First-principles data

- GaN (wurtzite), Sc content 58.3% of cation sites, σ = 0, monodomain, single SQS configuration, Sc28Ga20N48: DFT (LDA) (remark: the same calculation in r2SCAN+rVV10 missed its lab check) effective piezoelectric coefficient d33,f of a clamped film along c 37.48 pm/V
- pair of neutral Be and Hf atoms in vacuum, head-on impact, CM-frame energies, lowest electronic state obtained: scalar-relativistic MP2 (remark: not checked against measurements; lacks spin-orbit coupling, which matters here) minimum internuclear distance at a collision energy of 1 eV 1.869 angstrom, minimum internuclear distance at a collision energy of 3 eV 1.603 angstrom, minimum internuclear distance at a collision energy of 10 eV 1.286 angstrom, minimum internuclear distance at a collision energy of 30 eV 1.038 angstrom, minimum internuclear distance at a collision energy of 100 eV 0.788 angstrom
- amorphous Si3N4 surface with 4.3 NH2 nm⁻² and 4.3 NH nm⁻², HfCl4 adsorbed on a full inhibitor layer of hexafluoroacetylacetone (enol) (bound by Hhfac + NH2* → C5HO2F6* + NH3; 1.7 per nm²), 1.16 nm² supercell: transition-state theory on optB88-vdW//r2SCAN+rVV10 (remark: not checked against measurements; one patch of a glass that a learned potential made; the slab has a lower form; with estimated vibrations) Arrhenius desorption activation energy of the intact molecule at 250 °C 0.84 eV, base-10 logarithm of the rate constant for desorption of the intact molecule in s⁻¹ at 150 °C 8.8, base-10 logarithm of the rate constant for desorption of the intact molecule in s⁻¹ at 250 °C 10.7, base-10 logarithm of the rate constant for desorption of the intact molecule in s⁻¹ at 350 °C 12.0
- interstitial O in a stack of amorphous HfO2 between Ru(0001) electrodes, 7.5 Å from the electrode's outer plane at interface 1, in the amorphous HfO2, 10.5×10¹³ per cm²: DFT-HSE06 (remark: one site in one model; includes another atom's leaving its site; run without spin) defect charge state q at the Fermi level of the electrode -2 e, number of electrons the electrode gains from the defect, from Bader analysis -0.84, d_min of the O atom (bond to Hf) 2.02 angstrom, net Bader charge of the O atom -1.35 e
- amorphous SiO2 with 4.1 OH per nm², carrying the product of O-H* + MoO2Br2 → O-MoO2Br* + HBr, reaction MoO2Br* + H2 → MoHOBr(OH)*, 1.45 nm² cell: r2SCAN+rVV10 (remark: not checked against measurements; one patch of a glass that a learned potential made; the slab has a lower form) reaction energy to the adsorbed products, relative to the separated reactants -0.04 eV
- pair of neutral Br and Os atoms in vacuum, lowest-energy spin-unrestricted solution found: scalar-relativistic MP2 (remark: unlike r2SCAN's) difference between the numbers of majority- and minority-spin electrons at 1.5 Å 1
- B2 ScAl (No. 221), monocrystalline with (111) top facet, current flow along [10-1], zero surface specularity: r2SCAN + a Boltzmann size-effect model (remark: not checked against measurements; its bulk resistivity comes from a calculation that missed its lab check) thin-film resistivity at 295 K and 5 nm thickness 31.1 uOhm cm, thin-film resistivity at 295 K and 10 nm thickness 23.2 uOhm cm, thin-film resistivity at 295 K and 20 nm thickness 18.8 uOhm cm
- gaseous BH(NHMe)2, name: bis(methylamino)borane: B2GP-PLYP-D3(BJ)//ωB97X-D3(BJ) ionisation energy (vertical) 8.45 eV
- Si2Cl6 on chlorinated monoclinic HfO2(-111) with 2.3 singly coordinated (terminal) and 6.9 bridging Cl per nm², coverage 0.76 × 10¹⁴ cm⁻², molecular state: r2SCAN+rVV10 (remark: not checked against measurements) E_ads (negative for stable adsorption) -0.46 eV
- gaseous Ga(OEt), name: ethoxogallium: ωB97X-D3(BJ) zero-point vibrational energy 1.898 eV
- polar Pca2₁ ZrO2 containing Mg on 3.12% of cation sites together with compensating O-site vacancies on 1.56% of O sites, no applied stress, one SQS realization with cell contents Zr31MgO63: r2SCAN+rVV10 effective coordination number of Mg 5.5, mean bond length at Mg sites 2.107 angstrom, effective coordination number of Zr 6.7, mean bond length at Zr sites 2.143 angstrom, effective coordination number of O 3.4, mean bond length at O sites 2.141 angstrom
- gas-phase dissociative electron attachment e⁻ + InH2(iPr) → InH2 + iPr⁻: r2SCAN-D4//ωB97X-D3(BJ) (remark: not checked against measurements) minimum energy thermochemically required for the reaction at 0 K 2.41 eV
- subsurface oxygen occupying an interstitial position in Al-terminated theta-CuAl2(001), weakest-bound O at 9.6 atoms/nm² (7/cell), most stable site at 2.15–5 Å depth, others still adsorbed: RPBE on rescaled rev-vdW-DF2 geometries (remark: the same calculation in rev-vdW-DF2 missed its lab check on pure metals; the layer reconstructs the surface, and other reconstructions may be lower; a whole plane shifted sideways, so it may depend on the slab's size) energy relative to the O adatom 0.38 eV
- amorphous oxide with a metal composition of In:Ga:Zn = 1:3:2, In atom (bonded to 5 O; 2.69 Å from the defect) at an O vacancy (charge 0; the missing O was bonded to 1 In and 2 Ga; nearest metals Ga at 1.5 Å, Ga at 1.6 Å, In at 2.7 Å, Zn at 3.3 Å and In at 3.5 Å): DFT-r2SCAN (remark: such values missed their lab check, which had only other elements; a learned potential made the glass) C_Q (e²qQ/h) of ¹¹⁵In 432 MHz, asymmetry parameter η of the electric field gradient tensor 0.27
- thermal ALD of CoSi on Co/Si-terminated CoSi(100) from Co2(CO)8, then SiH2I2, doses: 10 Pa for 2 s then 100 Pa for 10 s, with 5 s purges: a mean-field microkinetic model on optB88-vdW//rev-vdW-DF2 (worse than guessing on published processes) (remark: this model missed its lab check; growth from the precursor alone may be false; the model has no sink for the precursor's carbon, so any that stays limits growth; some by-products' volatility is assumed; self-limited growth, off the film's composition, with solid SiO2 favoured) net GPC (Co, 100 °C) 1.3 atoms/nm², net GPC (Si, 100 °C) 2.5 atoms/nm²
- Pd(100) slab with a single Ta-for-Pd substitution at 3.9 Å depth: BEEF-vdW on rescaled rev-vdW-DF2 geometries (remark: the same calculation in rev-vdW-DF2 missed its lab check on pure metals) energy to replace one palladium atom with tantalum using the elemental solids as reservoirs -2.94 eV
- an isolated pair of neutral S and Cd atoms, lowest electronic state found, classical scattering by the repulsive part of the potential, Cd striking S at rest, by laboratory energy: scalar-relativistic r2SCAN (remark: not checked against measurements) nuclear stopping cross-section εn at an incident energy of 451 eV 600 eV Å², nuclear stopping cross-section εn at an incident energy of 1352 eV 1110 eV Å², nuclear stopping cross-section εn at an incident energy of 4506 eV 1980 eV Å², nuclear stopping cross-section εn at an incident energy of 13519 eV 2870 eV Å²
- monoclinic zirconia, substitutional B on the Zr site, charge state -1, B relaxed off-center, resembling an interstitial–vacancy pair: DFT-r2SCAN on-site spring constant k_min of boron in the most compliant direction 16.6 eV/Å², on-site IFC of B (intermediate axis) 38.7 eV/Å², largest eigenvalue of the on-site force-constant matrix of B 52.4 eV/Å²
- an extra Sb atom in organosilicate glass (SiCOH) with one methyl group to each Si, Fermi level at mid-gap: DFT-r2SCAN (remark: not checked against measurements; the glass is a bond-switching model) stable charge state q 0.00 e
- Rh (Fm-3m), B step (close-packed, with a triangular microfacet) on the (111) surface, unreconstructed, one layer high, from the vicinal (221) surface with terraces 7.7 Å wide: LDA on rescaled PBEsol geometries (remark: the same calculation in r2SCAN+rVV10 missed its lab check) step energy per repeat unit along the edge 550 meV, E_step per unit length 207.2 meV/Å
- gaseous Hf(EtCp)(NMe2)3, name: tris(dimethylamido)(ethylcyclopentadienyl)hafnium: ωB97M-V//ωB97X-D3(BJ) ΔE_relax (cation, neutral geometry → cation geometry) -0.45 eV
- CCHCHC(C)CHC* → CCHCHCCHC* + C* on Ru(0001): rev-vdW-DF2 length of the breaking C-C bond at the TS 2.16 angstrom, TS imaginary mode frequency with a frozen slab (absolute value) 144 cm^-1, net Bader charge of the adsorbate at the transition state -1.55 e, E_ZPE(TS) − E_ZPE(IS) -0.04 eV
- the reaction Ta(CH3)3Cl2* + Si* → Ta(CH3)3Cl* + SiCl* on Si-terminated TaSi2(10-12): harmonic transition-state theory on r2SCAN+rVV10//rev-vdW-DF2 (remark: the same calculation in rev-vdW-DF2 missed its lab check on barriers; a lower path, on which other bonds change too, may exist) lg(kf/s⁻¹) at 200 °C, site-normalised, unit coverages -3.4, lg(kf/s⁻¹) at 300 °C, site-normalised, unit coverages -0.6, lg(kf/s⁻¹) at 400 °C, site-normalised, unit coverages 1.5, log10 of the reverse rate constant in s⁻¹ at 300 °C, per site at unit coverages -4.4
- reaction Al(N(CH3)2)2(Cp)* → Al(N(CH3)2)2* + (Cp)* on Al-terminated γ-TiAl(110): RPBE//rev-vdW-DF2 (remark: this method puts whole depositions too far uphill) reaction energy with each species adsorbed separately -0.64 eV
- non-crystalline InGaZnO4, O atom (bonded to 1 In, 1 Ga and 2 Zn; 3.43 Å from the defect) at an O vacancy holding two H (charge +2; as one H on metal and a hydroxyl; the missing O was bonded to 3 In and 1 Ga; nearest metals In at 2.1 Å, In at 2.2 Å, Ga at 2.3 Å, In at 2.4 Å and Ga at 3.4 Å): DFT-r2SCAN (remark: not checked against measurements; a learned potential made the glass; without the cell's charged background, about 0.2 eV higher per unit of positive charge; with the core hole its sign may differ) initial-state ΔBE(O 1s) vs. the O mean in the defect-free film 0.35 eV, O 1s BE shift (initial state only, same atom, defective minus pristine) 0.32 eV
- sublimation Cu2(C14H25N2O)2(s) → Cu2(C14H25N2O)2(g) (C14H25N2O has SMILES COC(=NC1CCCCC1)[N-]C1CCCCC1), P21/c molecular crystal with 2 formula units in the primitive unit cell: rev-vdW-DF2 (remark: this method missed its lab check on differences between like compounds) ΔZPVE (solid → vapor) -4.3 kJ mol⁻¹
- NH3 adsorbed on bare Ti-terminated TiN(111), coverage 1.08 × 10¹⁴ cm⁻², molecular state: r2SCAN+rVV10 (remark: this method missed its lab check; the slab's magnetism is unchecked; the slab's magnetism is probably much exaggerated) E_ads (negative for stable adsorption) -1.20 eV
- gas-phase reaction Si(OEt)4 + H2S → Si(OEt)3(SH) + EtOH: transition-state theory on ωB97M(2)//PBE0-D3(BJ) (remark: not checked against measurements; the barrier from the reactants' complex may be much higher) log10 of the pseudo-first-order rate constant in s⁻¹ at 100 Pa of co-reactant and 200 °C -12.6, log10 of the pseudo-first-order rate constant in s⁻¹ at 100 Pa of co-reactant and 300 °C -10.1, log10 of the pseudo-first-order rate constant in s⁻¹ at 100 Pa of co-reactant and 400 °C -8.3
- unsupported slab model of β-Ga2O3(100) built from 6 cation layers of the C2/m crystal, 12.2 × 3.0 × 5.8 Å cell setting, 2×1 lateral supercell, uptake of 4 H2O per 35 Å² of each surface: r2SCAN on r2SCAN+rVV10 geometries (remark: not checked against measurements) energy relative to the bulk β (C2/m) phase and free H2O at 0 K -118.1 meV per cation
- metal-insulator-metal stack (amorphous HfO2, TiN(001) electrodes, O excess of 5.2 atoms/nm²), O atom (bonded to 1 Al at 1.90 Å, 1 Ti at 1.92 Å and 1 Hf at 2.09 Å; bonded to the added Al; 1.5 Å into the amorphous HfO2 from the electrode's outer plane) at Al on N's site (0.7 Å outside the electrode's outer plane) in a stack: LAK ΔSCF on r2SCAN geometries (remark: atoms' shifts narrowly missed their lab check; one small model of the interface; the stack has a lower, rebuilt form; includes a wider rearrangement of the stack; atoms move off their sites) O 1s core-level shift relative to the same atom in the defect-free structure 0.50 eV
- the reaction SiHCl* → SiH* + Cl* on Si-terminated C49-TiSi2(021) (axes a < c < b): rev-vdW-DF2 (remark: this method missed its lab check) transition-state energy relative to the adsorbed reactant 0.25 eV
- gallium nitride, Ga antisite on the N site, net charge 0, S = 1 spin state, roughly trigonal (C_3v): r2SCAN on HSE06 geometries sum of Ga atomic spin populations 1.30 electrons, sum of N atomic spin populations 0.70 electrons